TiNbPdCu in P4mm was studied in DFT (r2SCAN), where its shear modulus G equals 58.9 GPa, its tensile modulus equals 159 GPa, its Poisson ratio equals 0.35, its density ρ equals 8.44 g/cm3, its bulk modulus under hydrostatic loading equals 175 GPa and its universal anisotropy factor AU equals 1.7.
Within DFT (r2SCAN), tetragonal Zr4FeCo in I422 is found to have a shear modulus G of 31.9 GPa, a tensile modulus of 87.2 GPa, a Poisson ratio of 0.37, a density ρ of 7.08 g/cm3, a bulk modulus under hydrostatic loading of 110 GPa and a universal anisotropy factor AU of 1.1.
tetragonal Sr2Pd3ZnAl4 in P-4m2 was studied in DFT (r2SCAN), where its shear modulus G equals 20.6 GPa, its tensile modulus equals 56.8 GPa, its Poisson ratio equals 0.38, its density ρ equals 5.48 g/cm3, its bulk modulus under hydrostatic loading equals 79.6 GPa and its universal anisotropy factor AU equals 0.56.
Within DFT (r2SCAN), monoclinic Y6As5S in C2/m is found to have a shear modulus G of 59.1 GPa, a tensile modulus of 144 GPa, a Poisson ratio of 0.22, a density ρ of 5.39 g/cm3, a bulk modulus under hydrostatic loading of 84.2 GPa and a universal anisotropy factor AU of 0.44.
Sr6IrBi2 in P-62m was studied in r2SCAN+rVV10, where its shear modulus G equals 19.2 GPa, its tensile modulus equals 48.2 GPa, its Poisson ratio equals 0.26, its density ρ equals 5.94 g/cm3, its bulk modulus under hydrostatic loading equals 33.1 GPa and its universal anisotropy factor AU equals 0.05.
triclinic Zr2CoNi in P-1 was studied in DFT (r2SCAN), where its shear modulus G equals 29.8 GPa, its tensile modulus equals 83.6 GPa, its Poisson ratio equals 0.41, its density ρ equals 7.67 g/cm3, its bulk modulus under hydrostatic loading equals 147 GPa and its universal anisotropy factor AU equals 1.9.
SrLa2YS4 in P2/m was studied in DFT (r2SCAN), where its shear modulus G equals 45.1 GPa, its tensile modulus equals 114 GPa, its Poisson ratio equals 0.26, its density ρ equals 4.90 g/cm3, its bulk modulus under hydrostatic loading equals 78.3 GPa and its universal anisotropy factor AU equals 1.5.
Within DFT (r2SCAN), tetragonal Zr2RuPdBi2 in I-42d is found to have a shear modulus G of 52.0 GPa, a tensile modulus of 137 GPa, a Poisson ratio of 0.32, a density ρ of 10 g/cm3, a bulk modulus under hydrostatic loading of 126 GPa and a universal anisotropy factor AU of 0.00.
Within DFT (r2SCAN), Ca8Al in I4/mmm is found to have a shear modulus G of 12.5 GPa, a tensile modulus of 31.3 GPa, a Poisson ratio of 0.25, a density ρ of 1.71 g/cm3, a bulk modulus under hydrostatic loading of 20.7 GPa and a universal anisotropy factor AU of 2.2.
Within DFT (r2SCAN), orthorhombic CaRhIr2B2 in Cmmm is found to have a shear modulus G of 130 GPa, a tensile modulus of 329 GPa, a Poisson ratio of 0.26, a density ρ of 11.5 g/cm3, a bulk modulus under hydrostatic loading of 231 GPa and a universal anisotropy factor AU of 0.09.
cubic Ca3Pt4Ga4 in I-43m was studied in DFT (r2SCAN), where its shear modulus G equals 32.1 GPa, its tensile modulus equals 87.3 GPa, its Poisson ratio equals 0.36, its density ρ equals 8.58 g/cm3, its bulk modulus under hydrostatic loading equals 103 GPa and its universal anisotropy factor AU equals 0.09.
tetragonal Ba2Pt3AuGa4 in P-4m2 was studied in DFT (r2SCAN), where its shear modulus G equals 16.9 GPa, its tensile modulus equals 47.5 GPa, its Poisson ratio equals 0.41, its density ρ equals 10.3 g/cm3, its bulk modulus under hydrostatic loading equals 88.2 GPa and its universal anisotropy factor AU equals 2.8.